Computed values

r2SCAN run on NbV₂C₂ (R3̄m) finished: interband ε2 (3 eV) = 16, interband ε2 (5 eV) = 11
r2SCAN run on PdAu₂Ga₄ (C2/m) finished: interband ε2 (3 eV) = 15, interband ε2 (5 eV) = 5.3
r2SCAN run on TiNiRuGa (F4̄3m) finished: interband ε2 (0.5 eV) = 42, interband ε2 (0.75 eV) = 21, interband ε2 (1 eV) = 8.6, interband ε2 (1.25 eV) = 18, interband ε2 (1.5 eV) = 24, interband ε2 (2 eV) = 20
r2SCAN run on TiPdCd (P4/nmm) finished: interband ε2 (3 eV) = 13, interband ε2 (5 eV) = 7.1
r2SCAN run on Ta₂PdPt (Cmmm) finished: interband ε2 (3 eV) = 12, interband ε2 (5 eV) = 12
r2SCAN run on Nb₅Pd₂ (I4/mmm) finished: interband ε2 (0.5 eV) = 103, interband ε2 (0.75 eV) = 68, interband ε2 (1 eV) = 51, interband ε2 (1.25 eV) = 34, interband ε2 (1.5 eV) = 25, interband ε2 (2 eV) = 26
r2SCAN run on La₂IrPd₃Ge₄ (P4̄m2) finished: interband ε2 (3 eV) = 7.6, interband ε2 (5 eV) = 8.0
r2SCAN run on Nb₂WAu (Cmmm) finished: interband ε2 (3 eV) = 18, interband ε2 (5 eV) = 16
r2SCAN run on MoFe₄Rh (F4̄3m) finished: interband ε2 (3 eV) = 21, interband ε2 (5 eV) = 9.3
r2SCAN run on Rh₂Pt₆Sn (P4₂/mnm) finished: interband ε2 (0.5 eV) = 142, interband ε2 (0.75 eV) = 73, interband ε2 (1 eV) = 47, interband ε2 (1.25 eV) = 33, interband ε2 (1.5 eV) = 25, interband ε2 (2 eV) = 22
r2SCAN run on LaNiPdGa (P-3m1) finished: interband ε2 (3 eV) = 11, interband ε2 (5 eV) = 6.5
r2SCAN run on Ti2RhPtCu2Al2 (P-4m2) finished: interband ε2 (0.5 eV) = 6.3, interband ε2 (0.75 eV) = 2.2, interband ε2 (1 eV) = 16, interband ε2 (1.25 eV) = 44, interband ε2 (1.5 eV) = 31, interband ε2 (2 eV) = 20
r2SCAN run on ScMgPdPt (P4mm) finished: interband ε2 (3 eV) = 7.1, interband ε2 (5 eV) = 9.0
r2SCAN run on LaAuH (P4/nmm) finished: interband ε2 (3 eV) = 12, interband ε2 (5 eV) = 5.8
r2SCAN run on Ba₃AgAu₂ (Cmmm) finished: interband ε2 (3 eV) = 5.2, interband ε2 (5 eV) = 4.9
r2SCAN run on Y₃Rh₇P₄ (C2/m) finished: interband ε2 (3 eV) = 13, interband ε2 (5 eV) = 7.8